crystal & system & functional & remark & result \\
\hline
bare surface of noncrystalline InGaZnO$_4$ & etch step CF4(g) → CF3 (on 1 O) + F (on 1 Ga and 1 Zn) (CF4 breaking its C-F bond), 1.16 nm² cell & r²SCAN+rVV10 & one patch of a glass that a learned potential made; charges from the smooth valence density & transition-state Bader charge q of the reacting zinc atom 1.33 e; transition-state Bader charge q of the reacting oxygen atom -1.09 e; transition-state Bader charge q of the reacting carbon atom 2.39 e; transition-state Bader charge q of the reacting fluorine atom -0.69 e \\
hydroxylated wurtzite ZnO(0001), OH_br density = 5.6 nm⁻² (br = bridging) & reaction O-ZnEt* + O3 → O-Zn(OOOEt)* (oxidant's insertion; following O-H* + ZnEt2 → O-ZnEt* + C2H6; the grafted Zn is bonded to one O and one OH of the surface), 1.08 nm² cell & r²SCAN+rVV10 & the polar slab has an unscreened field & transition-state Bader charge of the reacting Zn atom 1.29 e; transition-state Bader charge of the reacting C atom -0.07 e \\
adsorbate-free TiN(100) & reaction ZnEt2 → ZnEt* + Et* (dissociative adsorption), 1.16 nm² cell & r²SCAN+rVV10 & - & transition-state Bader charge of the reacting Zn atom 0.33 e; transition-state Bader charge of the reacting C atom -0.38 e \\